First-principles data

At the DFT (r2SCAN) level, Al substituting for Zn (site 2 of 4) in Mg2Zn4S3Se3 (P3m1) (1 in 12) shows a substitutional energy of 1.17 eV.